With GW (G₀W₀@LDA), we obtain for SiSn (F-43m) a computed Eg of 0.96 eV.

Calculations on MnFeCo3Ni3 (No. 99) (+4.5% axial strain along [001] at fixed cross-section) with DFT (PBEsol) yield a computed Eg of 0.00 eV.

With rev-vdW-DF2, we obtain for ordered Sn0.3Ge0.7 (No. 160) a computed Eg of 0.00 eV.

With DFT (PBEsol), we obtain for NaVO2 (No. 12) (+0.5% equibiaxial strain in (001)) a computed Eg of 0.00 eV.

With SCAN, we obtain for Sc2Se2Te (R3m) (-0.5% biaxial strain in the (0001) plane) a computed Eg of 0.36 eV.

Calculations on zinc-blende ZnSe (F-43m) (-4.5% biaxial strain in the (001) plane) with GW (G₀W₀@PBEsol) yield a computed Eg of 2.06 eV. Experiment gives unstrained ZnSe (F-43m) a band gap of 2.8 eV (bulk).

Calculations on ScInSi2O7 (No. 5) with DFT (PBEsol) yield a computed Eg of 3.59 eV.

With PBE+D3, we obtain for magnesite (MgCO3) (No. 167) (+3.6% axial strain along [11-20] at fixed cross-section) a computed Eg of 4.92 eV.

Calculations on Au5Cu3Sn8 (No. 12) (-0.75% equibiaxial strain in (001)) with r2SCAN meta-GGA yield a computed Eg of 0.00 eV.

With HSE06+D3(BJ), we obtain for Ba2SnTiO6 (No. 38) (+1% strain applied along the [001] axis) a computed Eg of 3.90 eV.

Calculations on Al2O3 (No. 58) (at 8 GPa) with DFT (PBEsol) yield a computed Eg of 3.57 eV. In experiments on Al2O3 (phase not stated) at ambient pressure, the band gap is 8.8 eV (approximate).

Calculations on AuCo2Sn (No. 187) (without spin polarization) with DFT-LDA yield a computed Eg of 0.00 eV.